First-principles data

B2GP-PLYP-D3(BJ)//ωB97X-D3(BJ) run on the gas-phase dissociative electron attachment e⁻ + CHFBr → CHBr + F⁻ (remark: not checked against measurements; a ground state's spin is unsure) finished: thermodynamic threshold (T = 0 K) = 1.51 eV
B2GP-PLYP-D3(BJ)//ωB97X-D3(BJ) run on gas-phase dissociative electron attachment e⁻ + HfCp2Br2 → HfCpBr2⁻ + Cp (remark: not checked against measurements; a ground state's spin is unsure) finished: thermodynamic threshold (T = 0 K) = 3.35 eV
B2GP-PLYP-D3(BJ)//ωB97X-D3(BJ) run on Cl⁺ fragment ion production via e⁻ + MoFCl2 → MoFCl + Cl⁺ + 2e⁻ in the gas phase (remark: not checked against measurements) finished: thermodynamic threshold (T = 0 K) = 16.96 eV
PBE0-D3(BJ)//ωB97X-D3(BJ) run on gas-phase dissociative electron attachment e⁻ + SnCl3(NMe2) → SnCl3 + NMe2⁻ (remark: not checked against measurements) finished: thermodynamic threshold (T = 0 K) = 1.93 eV
B2GP-PLYP-D3(BJ)//ωB97X-D3(BJ) run on dissociative electron attachment to gas-phase CrO2(OH) producing CrO2⁻ and OH (remark: not checked against measurements; the double hybrid and the other functionals disagree; spin-contaminated) finished: thermodynamic threshold (T = 0 K) = 0.49 eV
r2SCAN-D4//ωB97X-D3(BJ) run on gas-phase DEA channel SnCl4(NH3) + e⁻ → SnCl3(NH3)⁻ (as loosely bound fragments) + Cl (remark: not checked against measurements) finished: thermodynamic threshold (T = 0 K) = -0.13 eV
B2GP-PLYP-D3(BJ)//ωB97X-D3(BJ) run on the gas-phase dissociative ionization e⁻ + MoO(OH)2 → MoO(OH)⁺ + OH + 2 e⁻ (remark: not checked against measurements; a ground state's spin is unsure) finished: thermodynamic threshold (T = 0 K) = 12.25 eV
CCSD(T)//ωB97X-D3(BJ) run on gas-phase dissociative electron attachment e⁻ + TaCl(OEt) → TaCl + OEt⁻ (remark: not checked against measurements; a ground state's spin is unsure) finished: thermodynamic threshold (T = 0 K) = 3.82 eV
CCSD(T)//ωB97X-D3(BJ) run on gas-phase dissociative ionization e⁻ + InMe2(NMe2) → InMe2 + NMe2⁺ + 2 e⁻ (remark: not checked against measurements; a ground state's spin is unsure; the ion is taken intact, though it has a lower isomer) finished: thermodynamic threshold (T = 0 K) = 11.75 eV
CCSD(T)//ωB97X-D3(BJ) run on electron-impact fragmentation of SiCl4 gas into the cation SiCl3⁺ and the atomic anion Cl⁻ (remark: not checked against measurements) finished: thermodynamic threshold (T = 0 K) = 8.99 eV
r2SCAN-D4//ωB97X-D3(BJ) run on the gas-phase dissociative electron attachment e⁻ + TiHF3 → TiF3⁻ + H (remark: not checked against measurements) finished: thermodynamic threshold (T = 0 K) = 1.66 eV
B2GP-PLYP-D3(BJ)//ωB97X-D3(BJ) run on the gas-phase dissociative electron attachment e⁻ + GaMe(hfac) → GaMe + hfac⁻, hfac: hexafluoroacetylacetonato (remark: not checked against measurements) finished: thermodynamic threshold (T = 0 K) = -0.65 eV
ωB97M-V//ωB97X-D3(BJ) run on gas-phase dissociative ionization e⁻ + BCl(NMe3) → BCl⁺ + NMe3 + 2 e⁻ (remark: not checked against measurements) finished: thermodynamic threshold (T = 0 K) = 10.44 eV
CCSD(T)//ωB97X-D3(BJ) run on the gas-phase dissociative ionization e⁻ + TaO2I → TaO2⁺ + I + 2 e⁻ (remark: not checked against measurements) finished: thermodynamic threshold (T = 0 K) = 11.70 eV
CCSD(T)//ωB97X-D3(BJ) run on gas-phase dissociative electron attachment e⁻ + SiF3(NMe2) → SiF2(NMe2) + F⁻ (remark: not checked against measurements) finished: thermodynamic threshold (T = 0 K) = 3.70 eV
PBE0-D3(BJ)//ωB97X-D3(BJ) run on gas-phase ion-pair formation e⁻ + SiMe2(SiMe3) → SiMe2⁻ + SiMe3⁺ + e⁻ (remark: not checked against measurements) finished: thermodynamic threshold (T = 0 K) = 8.21 eV
PBE0-D3(BJ)//ωB97X-D3(BJ) run on the gas-phase dissociative ionization e⁻ + ReO2 → ReO + O⁺ + 2 e⁻ (remark: not checked against measurements; a ground state's spin is unsure; lacks the spin-orbit correction) finished: thermodynamic threshold (T = 0 K) = 20.69 eV
CCSD(T)//ωB97X-D3(BJ) run on gas-phase dissociative electron attachment e⁻ + TiCl(OEt) → Ti(OEt) + Cl⁻ (remark: not checked against measurements; a ground state's spin is unsure) finished: thermodynamic threshold (T = 0 K) = 1.93 eV
r2SCAN-D4//ωB97X-D3(BJ) run on gas-phase dissociative ionization e⁻ + ZrCl(OMe)3 → ZrCl(OMe)2⁺ + OCH3 + 2 e⁻ (remark: not checked against measurements) finished: thermodynamic threshold (T = 0 K) = 11.10 eV
CCSD(T)//ωB97X-D3(BJ) run on the gas-phase dissociative ionization e⁻ + Co(CO)(NO)(OH2) → Co(CO)(OH2) + NO⁺ + 2 e⁻ (remark: not checked against measurements; some of this molecule's thresholds have a large triples correction; spin-contaminated) finished: thermodynamic threshold (T = 0 K) = 10.90 eV
B2GP-PLYP-D3(BJ)//ωB97X-D3(BJ) run on gas-phase dissociative ionization e⁻ + SiMe2(NHtBu) → SiMe(NHtBu) + CH3⁺ + 2 e⁻ (remark: not checked against measurements) finished: thermodynamic threshold (T = 0 K) = 11.77 eV
PBE0-D3(BJ)//ωB97X-D3(BJ) run on gas-phase ion-pair formation e⁻ + MoO(OMe)2 → MoO(OMe)⁻ + OCH3⁺ (rearranged) + e⁻ (remark: not checked against measurements; a ground state's spin is unsure) finished: thermodynamic threshold (T = 0 K) = 10.14 eV
r2SCAN-D4//ωB97X-D3(BJ) run on gas-phase DEA reaction CHF2CF2CH2F + e⁻ → CHF2CF2CHF + H⁻, parent molecule: 1,1,2,2,3-pentafluoropropane (remark: not checked against measurements) finished: thermodynamic threshold (T = 0 K) = 3.36 eV
ωB97M-V//ωB97X-D3(BJ) run on gas-phase dissociative ionization e⁻ + AsH(iPr) → AsH + iPr⁺ + 2 e⁻ (remark: not checked against measurements) finished: thermodynamic threshold (T = 0 K) = 9.53 eV
B2GP-PLYP-D3(BJ)//ωB97X-D3(BJ) run on the gas-phase dissociative ionization e⁻ + HfF3(NH3) → HfF3⁺ + NH3 + 2 e⁻ (remark: not checked against measurements) finished: thermodynamic threshold (T = 0 K) = 8.97 eV
PBE0-D3(BJ)//ωB97X-D3(BJ) run on gas-phase ion-pair formation e⁻ + SiF(NMe2)3 → Si(NMe2)3⁺ + F⁻ + e⁻ (remark: not checked against measurements) finished: thermodynamic threshold (T = 0 K) = 8.51 eV
r2SCAN-D4//ωB97X-D3(BJ) run on the gas-phase dissociative electron attachment e⁻ + Fe(CO)2 → Fe(CO)⁻ + CO (remark: not checked against measurements) finished: thermodynamic threshold (T = 0 K) = 0.64 eV
r2SCAN-D4//ωB97X-D3(BJ) run on gas-phase ion-pair formation e⁻ + RuCp(allyl)(CO) → RuCp(CO)⁺ + allyl⁻ + e⁻ (remark: not checked against measurements) finished: thermodynamic threshold (T = 0 K) = 9.70 eV
ωB97M-V//ωB97X-D3(BJ) run on gas-phase dissociative ionization e⁻ + EtCHO → CH3CH2CO⁺ + H + 2 e⁻, parent molecule: propanal finished: thermodynamic threshold (T = 0 K) = 10.49 eV
ωB97M-V//ωB97X-D3(BJ) run on gas-phase dissociative ionization e⁻ + Ti(NMe2)(OH)3 → Ti(OH)3 + NMe2⁺ + 2 e⁻ (remark: not checked against measurements; a ground state's spin is unsure; the ion is taken intact, though it has a lower isomer) finished: thermodynamic threshold (T = 0 K) = 11.67 eV
r2SCAN-D4//ωB97X-D3(BJ) run on the gas-phase dissociative ionization e⁻ + Ir(C2H4) → Ir⁺ + C2H4 + 2 e⁻ (remark: not checked against measurements; a ground state's spin is unsure) finished: thermodynamic threshold (T = 0 K) = 11.05 eV
CCSD(T)//ωB97X-D3(BJ) run on the gas-phase dissociative ionization e⁻ + SiMe2(OH)2 → SiMe(OH)2⁺ + CH3 + 2 e⁻ (remark: not checked against measurements) finished: thermodynamic threshold (T = 0 K) = 10.39 eV